DFT results

[LAK on r²SCAN geometries] a-In-Ga-O (cation ratio In:Ga = 1:1), metal atom (of those within 4 Å) whose 1s level changes most at interstitial H (charge +1) (remark: such values missed their lab check; a learned potential made the glass; some sites include a lasting rearrangement of the glass): size of the quadrupole coupling C_Q of ⁷¹Ga (mean over 13 sites where that is Ga) = 17.3 MHz, size of the quadrupole coupling C_Q of ⁷¹Ga (lowest of 13 sites where that is Ga) = 7.1 MHz, size of the quadrupole coupling C_Q of ⁷¹Ga (highest of 13 sites where that is Ga) = 30.0 MHz, scatter (1σ) of the size of the quadrupole coupling C_Q of ⁷¹Ga (over 13 sites where that is Ga) = 6.3 MHz, size of the quadrupole coupling C_Q of ⁷¹Ga (mean over the 8 sites where it's bonded to 4 O) = 17.1 MHz, size of the quadrupole coupling C_Q of ⁷¹Ga (mean over the 5 sites where it's bonded to 5 O) = 17.5 MHz
[HSE06 on r²SCAN geometries] SiC (P63mc), Nb on Si's site at the C core of the Frank partial of vacancy type, 4H polytype, Burgers vector 1/4[0001], line along ⟨11-20⟩, fault plane (0001), lowest core structure found, one defect per 12.3 Å of line (remark: not checked against measurements): most stable charge state (at the core, Fermi level at mid-gap) = 0.00 e, most stable charge state (in the bulk, Fermi level at mid-gap) = 1 e, transition level above the bulk valence band (+1/0, at the core) = 1.56 eV, transition level above the bulk valence band (+1/0, in the bulk) = 2.09 eV, transition level above the bulk valence band (0/-1, in the bulk) = 2.82 eV